First-principles data

r2SCAN run on Ti2PdN (R-3m) finished: V/N = 12.7 Å3/atom
PET-MAD-S 1.6 (machine-learned potential) run on La2InSi2 (Immm) finished: V/N = 25.2 Å3/atom
LDA run on SnW2Se6 (C2/m) finished: V/N = 21.7 Å3/atom
HISS run on BaSrAuGe (R3m) finished: V/N = 38.6 Å3/atom
HSE06 run on MnAlSn (Pnma), under biaxial strain of +1.6% in the (001) plane finished: V/N = 15.3 Å3/atom
HSE06 run on SnGe3Si (Imm2) finished: V/N = 24.5 Å3/atom
MACE-MPA-0 (machine-learned potential) run on Mo2PtNi (Cmmm) finished: V/N = 14.4 Å3/atom
LDA run on Ag2GeSe2Te (Cmc21) finished: V/N = 26.1 Å3/atom
r2SCAN run on SrNiSi3 (Fmm2) finished: V/N = 17.0 Å3/atom
HISS+SOC run on ordered Cs0.5Rb2.5AuC4N4 (P1) (remark: doubtful: the cell isn't fully relaxed) finished: V/N = 23.4 Å3/atom
GFN1-xTB (tight binding) run on InGa2N3 (Imm2) finished: V/N = 14.1 Å3/atom
HSEsol run on ordered MnCo2In2.5Ga0.5 (I4/mmm) (remark: doubtful) finished: V/N = 16.3 Å3/atom